4H-silicon carbide, W_Si, 4H polytype, quasi-cubic (k) Si site, charge +2, no free-carrier scattering, averaged over directions by r²SCAN + T-matrix and Boltzmann transport (remark: this method missed its lab check on dopants that give free carriers; the defect's scattering is probably a little low) -> lattice thermal conductivity at 300 K (1e17 defects/cm³) 421 W/(m K), lattice thermal conductivity at 300 K (1e18 defects/cm³) 380 W/(m K), lattice thermal conductivity at 300 K (1e19 defects/cm³) 277 W/(m K), lattice thermal conductivity at 300 K (1e20 defects/cm³) 126 W/(m K)
indium gallium zinc oxide in R3m, No. 160, Ti_In, ordered model, charge +1, no free-carrier scattering, 1e20 defects/cm³ by HSE06 (partly with r²SCAN force constants) + T-matrix and Boltzmann transport (remark: the same calculation in r2SCAN missed its lab check on dopants that give free carriers; the defect's scattering is probably a little low; the change in the bonds probably reaches beyond the atoms calculated; the real, disordered material conducts heat much less well) -> lattice thermal conductivity at 300 K (perpendicular to c) 24.6 W/(m K), lattice thermal conductivity at 300 K (along c) 18.1 W/(m K)
wurtzite BeO in P63mc, N on O's site, charge -1, no free-carrier scattering, 1e20 defects/cm³, averaged over directions by PBEsol (partly with r²SCAN force constants) + T-matrix and Boltzmann transport (remark: the same calculation in r2SCAN missed its lab check on dopants that give free carriers; the defect's scattering is probably a little low; the change in the bonds probably reaches beyond the atoms calculated) -> lattice thermal conductivity at 300 K (with only the defect's force-constant change) 317 W/(m K)
cubic diamond (carbon), Mnᵢ, charge +1, no free-carrier scattering, 1e20 defects/cm³ by HSE06 (partly with r²SCAN force constants) + T-matrix and Boltzmann transport (remark: the same calculation in r2SCAN missed its lab check on dopants that give free carriers; from a small supercell, whose images affect the defect strongly) -> lattice thermal conductivity at 300 K (with only the defect's force-constant change, as if it had no mass) 404 W/(m K)
alpha-Ga2O3 in R-3c, interstitial Li, charge +1, no free-carrier scattering, averaged over directions by HSE06 (partly with r²SCAN force constants) + T-matrix and Boltzmann transport (remark: the same calculation in r2SCAN missed its lab check on dopants that give free carriers; the defect's scattering is probably a little low) -> lattice thermal conductivity at 300 K (1e17 defects/cm³) 14.7 W/(m K), lattice thermal conductivity at 300 K (1e18 defects/cm³) 14.7 W/(m K), lattice thermal conductivity at 300 K (1e19 defects/cm³) 14.6 W/(m K), lattice thermal conductivity at 300 K (1e20 defects/cm³) 13.8 W/(m K), lattice thermal conductivity at 300 K (1e21 defects/cm³) 10.2 W/(m K)
periclase (magnesium oxide), Pb_Mg, neutral, 1e20 defects/cm³ by HSE06 (partly with r²SCAN force constants) + T-matrix and Boltzmann transport (remark: the same calculation in r2SCAN missed its lab check) -> lattice thermal conductivity at 300 K (free paths limited by boundaries to 20 nm) 15.5 W/(m K), lattice thermal conductivity at 300 K (free paths limited by boundaries to 100 nm) 22.6 W/(m K), lattice thermal conductivity at 300 K (free paths limited by boundaries to 1000 nm) 28.0 W/(m K)
c-boron nitride, P_B, charge +1, 1 unpaired electron, no free-carrier scattering, 1e20 defects/cm³ by r²SCAN + T-matrix and Boltzmann transport (remark: this method missed its lab check on dopants that give free carriers; the defect's scattering is probably a little low; leaves out scattering by the defect's spin or reorientation) -> lattice thermal conductivity at 300 K (free paths limited by boundaries to 20 nm) 55.9 W/(m K), lattice thermal conductivity at 300 K (free paths limited by boundaries to 100 nm) 138 W/(m K), lattice thermal conductivity at 300 K (free paths limited by boundaries to 1000 nm) 273 W/(m K)
alpha-alumina in R3̄c, No. 167, As_Al, charge -2, As relaxed off the site, no free-carrier scattering, 1e20 defects/cm³, averaged over directions by r²SCAN + T-matrix and Boltzmann transport (remark: this method missed its lab check on dopants that give free carriers; the defect's scattering is probably a little low) -> lattice thermal conductivity at 300 K (free paths limited by boundaries to 20 nm) 9.62 W/(m K), lattice thermal conductivity at 300 K (free paths limited by boundaries to 100 nm) 14.3 W/(m K), lattice thermal conductivity at 300 K (free paths limited by boundaries to 1000 nm) 20.7 W/(m K)
zinc-blende AlAs in F-43m, Si on Al's site, charge +1, no free-carrier scattering, 1e20 defects/cm³ by HSE06 (partly with r²SCAN force constants) + T-matrix and Boltzmann transport (remark: the same calculation in r2SCAN missed its lab check on dopants that give free carriers) -> lattice thermal conductivity at 300 K (with only the defect's mass change) 100 W/(m K)
beta-Si3N4 in P63/m, Ge on Si's site, neutral, 1e20 defects/cm³, averaged over directions by r²SCAN + T-matrix and Boltzmann transport (remark: this method missed its lab check; this method makes the pure crystal's conductivity far too high) -> lattice thermal conductivity at 300 K (free paths limited by boundaries to 20 nm) 19.1 W/(m K), lattice thermal conductivity at 300 K (free paths limited by boundaries to 100 nm) 38.2 W/(m K), lattice thermal conductivity at 300 K (free paths limited by boundaries to 1000 nm) 69.0 W/(m K)
diamond cubic silicon in Fd3̄m, No. 227, Ti_Si, neutral, 1e20 defects/cm³ by PBEsol (partly with r²SCAN force constants) + T-matrix and Boltzmann transport (remark: the same calculation in r2SCAN missed its lab check; from a small supercell, whose images affect the defect strongly) -> lattice thermal conductivity at 300 K (free paths limited by boundaries to 20 nm) 10.8 W/(m K), lattice thermal conductivity at 300 K (free paths limited by boundaries to 100 nm) 19.0 W/(m K), lattice thermal conductivity at 300 K (free paths limited by boundaries to 1000 nm) 28.8 W/(m K)
zinc blende gallium arsenide in F4̄3m, No. 216, Te_As, charge +1, no free-carrier scattering, 1e20 defects/cm³ by PBEsol (partly with r²SCAN force constants) + T-matrix and Boltzmann transport (remark: the same calculation in r2SCAN missed its lab check on dopants that give free carriers; the defect's scattering is probably a little low) -> lattice thermal conductivity at 300 K (with only the defect's force-constant change) 31.6 W/(m K)
wurtzite gallium nitride in P6₃mc, No. 186, Br_N, charge +2, no free-carrier scattering, 1e20 defects/cm³ by HSE06 (partly with r²SCAN force constants) + T-matrix and Boltzmann transport (remark: the same calculation in r2SCAN missed its lab check on dopants that give free carriers; the defect's scattering is probably a little low) -> lattice thermal conductivity at 300 K (perpendicular to c) 102 W/(m K), lattice thermal conductivity at 300 K (along c) 97.5 W/(m K)
rutile tin dioxide in P4₂/mnm, No. 136, Mo_Sn, charge +2, no free-carrier scattering, averaged over directions by r²SCAN + T-matrix and Boltzmann transport (remark: this method missed its lab check on dopants that give free carriers; the defect's scattering is probably a little low; the change in the bonds probably reaches beyond the atoms calculated) -> lattice thermal conductivity at 300 K (1e17 defects/cm³) 47.1 W/(m K), lattice thermal conductivity at 300 K (1e18 defects/cm³) 46.9 W/(m K), lattice thermal conductivity at 300 K (1e19 defects/cm³) 44.9 W/(m K), lattice thermal conductivity at 300 K (1e20 defects/cm³) 34.0 W/(m K), lattice thermal conductivity at 300 K (1e21 defects/cm³) 15.9 W/(m K)
cubic BAs in F-43m, F on As's site, charge -1, 1 unpaired electron, F relaxed off the site, no free-carrier scattering, 1e20 defects/cm³ by HSE06 (partly with r²SCAN force constants) + T-matrix and Boltzmann transport (remark: the same calculation in r2SCAN missed its lab check on dopants that give free carriers; leaves out scattering by the defect's spin or reorientation) -> lattice thermal conductivity at 300 K (free paths limited by boundaries to 20 nm) 16.2 W/(m K), lattice thermal conductivity at 300 K (free paths limited by boundaries to 100 nm) 35.1 W/(m K), lattice thermal conductivity at 300 K (free paths limited by boundaries to 1000 nm) 58.5 W/(m K)
wurtzite aluminum nitride in P6₃mc, No. 186, Ag_Al, charge -2, no free-carrier scattering, 1e20 defects/cm³ by PBEsol (partly with r²SCAN force constants) + T-matrix and Boltzmann transport (remark: the same calculation in r2SCAN missed its lab check on dopants that give free carriers; the defect's scattering is probably a little low; from a small supercell, whose images affect the defect strongly) -> lattice thermal conductivity at 300 K (perpendicular to c) 108 W/(m K), lattice thermal conductivity at 300 K (along c) 106 W/(m K)
zinc blende boron phosphide, O_P, charge +1, no free-carrier scattering by PBEsol (partly with r²SCAN force constants) + T-matrix and Boltzmann transport (remark: the same calculation in r2SCAN missed its lab check on dopants that give free carriers) -> lattice thermal conductivity at 300 K (1e17 defects/cm³) 494 W/(m K), lattice thermal conductivity at 300 K (1e18 defects/cm³) 483 W/(m K), lattice thermal conductivity at 300 K (1e19 defects/cm³) 403 W/(m K), lattice thermal conductivity at 300 K (1e20 defects/cm³) 205 W/(m K), lattice thermal conductivity at 300 K (1e21 defects/cm³) 70.4 W/(m K)
cubic gallium phosphide, Na_Ga, charge -2, no free-carrier scattering, 1e20 defects/cm³ by PBEsol (partly with r²SCAN force constants) + T-matrix and Boltzmann transport (remark: the same calculation in r2SCAN missed its lab check on dopants that give free carriers) -> lattice thermal conductivity at 300 K (with only the defect's mass change) 69.9 W/(m K)
zinc-blende InP in F-43m, interstitial H, charge +1, no free-carrier scattering by PBEsol (partly with r²SCAN force constants) + T-matrix and Boltzmann transport (remark: the same calculation in r2SCAN missed its lab check on dopants that give free carriers; the defect's scattering is probably a little low; rough, as an atom is too loosely held to be harmonic) -> lattice thermal conductivity at 300 K (1e17 defects/cm³) 50.6 W/(m K), lattice thermal conductivity at 300 K (1e18 defects/cm³) 46.9 W/(m K), lattice thermal conductivity at 300 K (1e19 defects/cm³) 33.9 W/(m K), lattice thermal conductivity at 300 K (1e20 defects/cm³) 17.0 W/(m K), lattice thermal conductivity at 300 K (1e21 defects/cm³) 6.23 W/(m K)
zinc blende Ge₀.₅Si₀.₅, Ta_Ge, ordered model, charge -1, 2 unpaired electrons, no free-carrier scattering, 1e20 defects/cm³ by PBEsol (partly with r²SCAN force constants) + T-matrix and Boltzmann transport (remark: the same calculation in r2SCAN missed its lab check on dopants that give free carriers; leaves out scattering by the defect's spin or reorientation; from a small supercell, whose images affect the defect strongly; the real, disordered material conducts heat much less well) -> lattice thermal conductivity at 300 K (with only the defect's mass change) 47.3 W/(m K), lattice thermal conductivity at 300 K (with only the defect's force-constant change) 44.7 W/(m K)
bixbyite indium oxide, Al_In, S6-symmetric In site, neutral, 1e20 defects/cm³ by HSE06 (partly with r²SCAN force constants) + T-matrix and Boltzmann transport (remark: the same calculation in r2SCAN missed its lab check) -> lattice thermal conductivity at 300 K (with only the defect's mass change) 12.3 W/(m K), lattice thermal conductivity at 300 K (with only the defect's force-constant change) 12.5 W/(m K)